compound, system, method, remark, result
pristine TiN(100), "reaction SiMe3(NEt2) → C7H18NSi* + H* (by C-H scission, with the H going to the surface's N; SiMe3(NEt2) = (diethylamino)trimethylsilane), 1.16 nm² supercell, gas pressure 10 Pa", transition-state theory on optB88-vdW//r²SCAN+rVV10, "r2SCAN+rVV10 missed its lab check on sticking probabilities; the product can fall back, so it assumes a further step that takes 1 s; with estimated vibrations", "log10 of the net rate per site in s⁻¹ at 150 °C, for this reaction in the absence of competing ones -14.9; log10 of the net rate per site in s⁻¹ at 250 °C, for this reaction in the absence of competing ones -14.9; log10 of the net rate per site in s⁻¹ at 350 °C, for this reaction in the absence of competing ones -14.8; log10 of the net rate per site in s⁻¹ at 450 °C, for this reaction in the absence of competing ones -14.7"
amorphous WO3 with 4.1 OH per nm² (a model of tungsten's native oxide), "reaction O-H* + Hf(NO3)4 → O-Hf(NO3)3* + HNO3, 1.46 nm² cell, gas at 10 Pa", transition-state theory on ωB97M-V//r²SCAN+rVV10, r2SCAN+rVV10 missed its lab check on sticking probabilities; a higher saddle may lie on the way; an upper limit; no saddle was found; one patch of a glass that a learned potential made; the path is probably at a poor site, "log10 of the net rate per site in s⁻¹ at 150 °C, for this reaction in the absence of competing ones 4.1; log10 of the net rate per site in s⁻¹ at 250 °C, for this reaction in the absence of competing ones 4.0; log10 of the net rate per site in s⁻¹ at 350 °C, for this reaction in the absence of competing ones 4.0; log10 of the net rate per site in s⁻¹ at 450 °C, for this reaction in the absence of competing ones 3.9"
amorphous TiO2 film surface with an areal OH density of 4.1/nm², "reaction O-[C4H12NSi]* + MoCl5 → O-MoCl4* + [C4H12NSi]Cl* at a full inhibitor layer of bis(dimethylamino)dimethylsilane (bound by SiMe2(NMe2)2 + H* → SiC4H12N* + C2H7N; 2.0 per nm²), less one molecule per cell,, 1.46 nm² supercell, gas pressure 10 Pa", transition-state theory on rev-vdW-DF2//r²SCAN+rVV10, "not checked against measurements; an unconfirmed saddle; one patch of a glass that a learned potential made; the product can fall back, so it assumes a further step that takes 1 s; with estimated vibrations", "log10 of the net rate per site in s⁻¹ at 250 °C, for this reaction in the absence of competing ones -8.3; log10 of the net rate per site in s⁻¹ at 400 °C, for this reaction in the absence of competing ones -9.6; log10 of the net rate per site in s⁻¹ at 550 °C, for this reaction in the absence of competing ones -10.4"
amorphous SiO2 film surface with an areal OH density of 4.1/nm², "reaction O-[C3H9Si]* + ZrCl4 → O-ZrCl3* + [C3H9Si]Cl at a full inhibitor layer of (dimethylamino)trimethylsilane (bound by SiMe3(NMe2) + H* → SiC3H9* + C2H7N; 2.8 per nm²), 1.45 nm² supercell, gas pressure 10 Pa", transition-state theory on optB88-vdW//r²SCAN+rVV10, not checked against measurements; one patch of a glass that a learned potential made; the slab has a lower form; with estimated vibrations, "log10 of the net rate per site in s⁻¹ at 150 °C, for this reaction in the absence of competing ones -13.3; log10 of the net rate per site in s⁻¹ at 250 °C, for this reaction in the absence of competing ones -11.0; log10 of the net rate per site in s⁻¹ at 350 °C, for this reaction in the absence of competing ones -9.4"
amorphous Al2O3 film surface with an areal OH density of 7.2/nm², "reaction O-H* + Mo(PhEt)2 → O-Mo(PhEt)(PhEt·H)* (Mo(PhEt)2 = bis(ethylbenzene)molybdenum) at a full inhibitor layer of (dimethylamino)trimethylsilane (bound by SiMe3(NMe2) + H* → SiC3H9* + C2H7N; 2.7 per nm²), less one molecule per cell,, 1.11 nm² supercell, gas pressure 10 Pa", transition-state theory on r²SCAN+rVV10, "not checked against measurements; crowded by its periodic images; one patch of a glass that a learned potential made; the product can fall back, so it assumes a further step that takes 1 s; the slab has a lower form; with estimated vibrations", "log10 of the net rate per site in s⁻¹ at 150 °C, for this reaction in the absence of competing ones -20.2; log10 of the net rate per site in s⁻¹ at 250 °C, for this reaction in the absence of competing ones -19.4; log10 of the net rate per site in s⁻¹ at 350 °C, for this reaction in the absence of competing ones -18.9"
clean Cu(111), "reaction [Cl]* + Ru(EtCp)2 → EtCp* + [Cl]Ru(EtCp) (Ru(EtCp)2 = bis(ethylcyclopentadienyl)ruthenium) at a full inhibitor layer of trichloro(propyl)silane (bound by Si(nPr)Cl3 → SiC3H7Cl2* + Cl*; 2.0 per nm²), less one molecule per cell,, 1.48 nm² supercell, gas pressure 10 Pa", transition-state theory on optB88-vdW//r²SCAN+rVV10, "not checked against measurements; a lower path may exist; from a constrained structure, not a true saddle; the products lie above the transition state; with estimated vibrations", "log10 of the net rate per site in s⁻¹ at 150 °C, for this reaction in the absence of competing ones -18.5; log10 of the net rate per site in s⁻¹ at 250 °C, for this reaction in the absence of competing ones -13.6; log10 of the net rate per site in s⁻¹ at 350 °C, for this reaction in the absence of competing ones -11.0"
"amorphous Si3N4 with 4.3 NH2 and 4.3 NH per nm², carrying the product of Mo(C6H6)2 → Mo(C6H6)* + C6H6", "reaction Mo(C6H6)* + H2 → MoH(C6H6)* + H* (with that H on an atom that held the fragment, with further changes of bonds), 1.16 nm² supercell, gas pressure 10 Pa", transition-state theory on optB88-vdW//r²SCAN+rVV10, "not checked against measurements; a lower path may exist; includes a rearrangement of the surface; its edge-sharing tetrahedra may be unusually reactive; one patch of a glass that a learned potential made; other bonds change too; the adsorbed molecule has a nearly broken bond; the precursor's own reaction is doubtful; the product can fall back, so it assumes a further step that takes 1 s; the slab has a lower form", "log10 of the net rate per site in s⁻¹ at 150 °C, for this reaction in the absence of competing ones -12.4; log10 of the net rate per site in s⁻¹ at 250 °C, for this reaction in the absence of competing ones -11.4; log10 of the net rate per site in s⁻¹ at 350 °C, for this reaction in the absence of competing ones -11.3; log10 of the net rate per site in s⁻¹ at 450 °C, for this reaction in the absence of competing ones -11.2"
bare W(110), "reaction HfCp2Cl2 → Hf(C5H5)2Cl* + Cl* (HfCp2Cl2 = dichlorobis(cyclopentadienyl)hafnium) at a full inhibitor layer of acetic acid (bound by AcOH → C2H3O2* + ½ H2; 7.4 per nm²), less one molecule per cell,, 1.48 nm² cell, gas at 10 Pa", transition-state theory on optB88-vdW//r²SCAN+rVV10, "not checked against measurements; a product has no bond to the surface, and might desorb; from a constrained structure, not a true saddle; the inhibitors move aside, over an unknown barrier; the product can fall back, so it assumes a further step that takes 1 s; with estimated vibrations", "log10 of the net rate per site in s⁻¹ at 150 °C, for this reaction in the absence of competing ones -19.2; log10 of the net rate per site in s⁻¹ at 250 °C, for this reaction in the absence of competing ones -18.3; log10 of the net rate per site in s⁻¹ at 350 °C, for this reaction in the absence of competing ones -17.8"
clean Ru(0001), "reaction HfCl4 → HfCl3* + Cl* at a full inhibitor layer of acetic acid (bound by AcOH → C2H3O2* + ½ H2; 7.6 per nm²), less one molecule per cell,, 1.57 nm² supercell, gas pressure 10 Pa", transition-state theory on rev-vdW-DF2//r²SCAN+rVV10, "not checked against measurements; the inhibitors move aside, over an unknown barrier; the product can fall back, so it assumes a further step that takes 1 s; with estimated vibrations", "log10 of the net rate per site in s⁻¹ at 150 °C, for this reaction in the absence of competing ones -1.5; log10 of the net rate per site in s⁻¹ at 250 °C, for this reaction in the absence of competing ones -1.5; log10 of the net rate per site in s⁻¹ at 350 °C, for this reaction in the absence of competing ones -3.0"
amorphous HfO2 film surface with an areal OH density of 6.7/nm², "reaction O-[C3H9Si]* + HfCpCl3 → O-Hf(C5H5)Cl2* + [C3H9Si]Cl (HfCpCl3 = trichloro(cyclopentadienyl)hafnium) at a full inhibitor layer of (dimethylamino)trimethylsilane (bound by SiMe3(NMe2) + H* → SiC3H9* + C2H7N; 2.5 per nm²), less one molecule per cell,, 1.19 nm² supercell, gas pressure 10 Pa", transition-state theory on optB88-vdW//r²SCAN+rVV10, not checked against measurements; one patch of a glass that a learned potential made; with estimated vibrations, "log10 of the net rate per site in s⁻¹ at 150 °C, for this reaction in the absence of competing ones -13.1; log10 of the net rate per site in s⁻¹ at 250 °C, for this reaction in the absence of competing ones -10.8; log10 of the net rate per site in s⁻¹ at 350 °C, for this reaction in the absence of competing ones -9.5"
clean Mo(110), "reaction [C6H5N]H* + TaCl5 → [C6H5N]TaCl4* + HCl at a full inhibitor layer of aniline (bound by aniline → C6H6N* + ½ H2; 2.6 per nm²), 1.54 nm² supercell, gas pressure 10 Pa", transition-state theory on optB88-vdW//r²SCAN+rVV10, not checked against measurements; with estimated vibrations, "log10 of the net rate per site in s⁻¹ at 250 °C, for this reaction in the absence of competing ones -1.8; log10 of the net rate per site in s⁻¹ at 400 °C, for this reaction in the absence of competing ones -1.5; log10 of the net rate per site in s⁻¹ at 550 °C, for this reaction in the absence of competing ones -1.3"
pristine C54-TiSi2(001), "reaction HfCpCl3 → HfCl3* + C5H5* (HfCpCl3 = trichloro(cyclopentadienyl)hafnium), 1.57 nm² supercell, gas pressure 10 Pa", transition-state theory on optB88-vdW//r²SCAN+rVV10, "r2SCAN+rVV10 missed its lab check on sticking probabilities; a higher saddle may lie on the way; includes a rearrangement of the surface; other bonds change too; the product can fall back, so it assumes a further step that takes 1 s; the slab has a lower form; with estimated vibrations", "log10 of the net rate per site in s⁻¹ at 150 °C, for this reaction in the absence of competing ones 1.8; log10 of the net rate per site in s⁻¹ at 250 °C, for this reaction in the absence of competing ones 1.6; log10 of the net rate per site in s⁻¹ at 350 °C, for this reaction in the absence of competing ones 1.4; log10 of the net rate per site in s⁻¹ at 450 °C, for this reaction in the absence of competing ones 1.3"
"NH2/NH3-terminated AlN(0001), with NH2 on 3/4 and NH3 on 1/4 of the topmost Al atoms", "reaction N-H* + MoF6 → N-MoF5* + HF, 1.00 nm² supercell, gas pressure 10 Pa", transition-state theory on HSE06-D3(BJ)//r²SCAN+rVV10, "r2SCAN+rVV10 missed its lab check on sticking probabilities; a lower path may exist; a proton moves first, over the path's highest saddle; includes a surface proton's move; other bonds change too; the polar slab has an unscreened field", "log10 of the net rate per site in s⁻¹ at 150 °C, for this reaction in the absence of competing ones -3.1; log10 of the net rate per site in s⁻¹ at 250 °C, for this reaction in the absence of competing ones -2.7; log10 of the net rate per site in s⁻¹ at 350 °C, for this reaction in the absence of competing ones -2.4; log10 of the net rate per site in s⁻¹ at 450 °C, for this reaction in the absence of competing ones -2.1"
Si(100)-(2×1):H with one H per dimer atom, "reaction MoO2Br2 → MoO2Br* + Br* (opening one of the surface's Si-Si bonds), 1.18 nm² supercell, gas pressure 10 Pa", transition-state theory on HSE06-D3(BJ)//r²SCAN+rVV10, "r2SCAN+rVV10 missed its lab check on sticking probabilities; a lower path may exist; the product can fall back, so it assumes a further step that takes 1 s; with estimated vibrations", "log10 of the net rate per site in s⁻¹ at 150 °C, for this reaction in the absence of competing ones -15.1; log10 of the net rate per site in s⁻¹ at 250 °C, for this reaction in the absence of competing ones -13.2; log10 of the net rate per site in s⁻¹ at 350 °C, for this reaction in the absence of competing ones -13.2; log10 of the net rate per site in s⁻¹ at 450 °C, for this reaction in the absence of competing ones -13.2"
amorphous MoO3 with 4.1 OH per nm² (a model of molybdenum's native oxide), "reaction O-H* + Mo(NtBu)2(NMe2)2 → O-Mo(NtBu)(NHtBu)(NMe2)2* (Mo(NtBu)2(NMe2)2 = bis(tert-butylimido)bis(dimethylamido)molybdenum), 1.46 nm² cell, gas at 10 Pa", transition-state theory on rev-vdW-DF2//r²SCAN+rVV10, "this method missed its lab check on sticking probabilities; a lower path may exist; an electron probably moves on adsorption; one patch of a glass that a learned potential made; the adsorbed molecule is an ion; the product can fall back, so it assumes a further step that takes 1 s; with estimated vibrations", "log10 of the net rate per site in s⁻¹ at 150 °C, for this reaction in the absence of competing ones 2.5; log10 of the net rate per site in s⁻¹ at 250 °C, for this reaction in the absence of competing ones -1.8; log10 of the net rate per site in s⁻¹ at 350 °C, for this reaction in the absence of competing ones -4.6; log10 of the net rate per site in s⁻¹ at 450 °C, for this reaction in the absence of competing ones -6.7"
"a-Si2N2O with NH2, OH and NH surface densities of 1.7, 3.4 and 3.4 nm⁻²", "reaction SiCl4 → SiCl3* + Cl*, 1.18 nm² supercell, gas pressure 10 Pa", transition-state theory on optB88-vdW//r²SCAN+rVV10, "r2SCAN+rVV10 missed its lab check on sticking probabilities; its edge-sharing tetrahedra may be unusually reactive; one patch of a glass that a learned potential made; the product can fall back, so it assumes a further step that takes 1 s; the slab has a lower form; with estimated vibrations", "log10 of the net rate per site in s⁻¹ at 150 °C, for this reaction in the absence of competing ones -2.0; log10 of the net rate per site in s⁻¹ at 250 °C, for this reaction in the absence of competing ones -1.9; log10 of the net rate per site in s⁻¹ at 350 °C, for this reaction in the absence of competing ones -2.9; log10 of the net rate per site in s⁻¹ at 450 °C, for this reaction in the absence of competing ones -4.4"